Computed values

compound, space group, system, theory, remark, result
Ta2GeC, "P6_3/mmc, No. 194", -, MACE-MPA-0 (machine-learned potential), -, G_VRH 105.7 GPa; Hill Young's modulus EH 274.8 GPa; c11 362.8 GPa; c12 156.3 GPa; c13 180.7 GPa; c33 301.8 GPa
ordered Mg0.5Hg0.5Se0.25Te0.75, "P-4m2, No. 115", -, PET-OMat-S (machine-learned potential), -, G_VRH 11.16 GPa; Hill Young's modulus EH 30.28 GPa; c11 55.33 GPa; c12 19.87 GPa; c13 30.71 GPa; c33 43.74 GPa
Ga2BAlN3Sb, "Pm, No. 6", keeping the Ga2BAlN3As lattice, DFT (PBEsol), without LO-TO splitting, highest optical phonon frequency at Γ 969 cm^-1
SnRh3, "I4/mmm, No. 139", -, rSCAN, -, volume per atom 15 Å³ per atom
ordered Zr0.75Ti0.25F2, "R3m, No. 160", -, r2SCAN+D3(BJ), -, volume per atom 13 Å³ per atom
half-Heusler PbPtZr, -, -, hybrid DFT (HSE06), -, calculated lowest direct bandgap 2.053 eV
Sr2CuZnN, P4/mmm, -, DFT (r2SCAN), -, volume per atom 22 Å³ per atom
In2NaClBr2, "I4/mmm, No. 139", -, DFT (PBEsol), doubtful: the cell is unstable against strain in DFT, c11 28.02 GPa; c12 21.64 GPa; c13 7.67 GPa; c33 33.49 GPa; c44 -7.16 GPa
Zn6TeS4Se, "Cm, No. 8", -, DFT (PBEsol), -, average electron effective mass 0.14 m₀
Ba2SrPbTe2S2, P2/m, -, DFT (PBEsol), -, incompressibility 41 GPa
Ga2CuLiSe4, "I-4, No. 82", uniaxial strain ∥ [110]: +1.5%, DFT (r2SCAN), -, volume per atom 23 Å³ per atom
SnSTe, P-3m1, -, r2SCAN+rVV10+SOC, -, calculated band gap 0.0 eV
BaCaSi, Pnma, -, DFT (r2SCAN), -, ρ_calc 3.438 g/cc; ⟨dNN⟩ 3.193 angstrom; a 8.568 angstrom; b-axis lattice constant 5.076 angstrom; cell length c 9.129 angstrom; mean Ca-site bond distance (CN = 4) 3.111 angstrom
InRhCuHf, "F-43m, No. 216", -, DFT (PBEsol), -, volume per atom 16 Å³ per atom
AgAu4, "I4/mmm, No. 139", -, hybrid DFT (HSE06), -, calculated band gap 0.0 eV
ordered In0.125Ga0.625Al0.25P, "R3m, No. 160", keeping the InGa5Al2As8 lattice, hybrid DFT (HSE06), -, calculated lowest direct bandgap 1.478 eV
tetragonal CuSrO2, -, -0.8% (001) biaxial strain, DFT-LDA, -, volume per atom 12 Å³ per atom
InZrSe, "P4/nmm, No. 129", -, hybrid DFT (HSE06), doubtful: it includes the strain energy of another functional's geometry, ΔHf -0.9 eV atom⁻¹
NbCrN, P4/nmm, -, DFT (r2SCAN), without LO-TO splitting, highest optical phonon frequency at Γ 570 cm^-1
TaHfB4, "Immm, No. 71", -, DFT (r2SCAN), -, volume per atom 9 Å³ per atom
HgSrSi, "P6_3/mmc, No. 194", uniaxial strain ∥ [0001]: +0.8%, SOGGA, -, strain energy per atom 0.264 meV per atom; uniaxial stress σ (positive in tension) 0.465 GPa
AlGa2PBi2, "I-4m2, No. 119", -, r2SCAN+D3(BJ), -, calculated band gap 0.0 eV
Sc2HfCu2, P-3m1, -, SCAN, -, density of electronic states g(E) within roughly 0.2 eV on either side of the Fermi level 0.914 states/eV per atom
Pt2PdSrO6, "Cmmm, No. 65", -, DFT (PBEsol), -, ΔHf -1.1 eV atom⁻¹
SrAgBi, P63mc, -, DFT (r2SCAN), -, ρ_calc 7.436 g/cc; ⟨dNN⟩ 3.053 angstrom; a 4.904 angstrom; cell length c 8.675 angstrom; mean Sr-site bond distance (CN = 14) 3.678 angstrom
VRu2Ta2N5, "P-6m2, No. 187", -, DFT (PBEsol), -, lowest zone-centre optic mode frequency (negative when imaginary) -151.9 cm^-1
CuRhTiSi2, "I-4m2, No. 119", -, revTPSS, -, ΔHf -0.6 eV atom⁻¹
TaInS2, P-6m2, -1.2% uniaxial strain along [0001], hybrid DFT (HSE06), -, volume per atom 21 Å³ per atom
Nb2CSb, "R-3m, No. 166", -, DFT (PBEsol), -, intrinsic resistivity at 300 K 35 micro-ohm cm
AgZnAu4Cd2Ba2, "C222, No. 21", -, DFT (PBEsol), -, ρ_calc 10.21 g/cc; ⟨dNN⟩ 2.850 angstrom; a 6.227 angstrom; b-axis lattice constant 12.30 angstrom; cell length c 6.199 angstrom; mean bond length at the Ag site for 8-fold coordination 2.987 angstrom
CdBeSSe, "Pmc2_1, No. 26", -, DFT (r2SCAN), -, static dielectric constant κ 9
η-Ti3N2, -, -, PET-OMat-S (machine-learned potential), -, ΔHf -1.5 eV atom⁻¹